Simulation summary

1. (001) orthorhombic TiTa<sub>6</sub>WP<sub>8</sub> surface in Cmm2: RPBE DFT-RPBE adsorption energy E<sub>ads</sub> of N -1.12 eV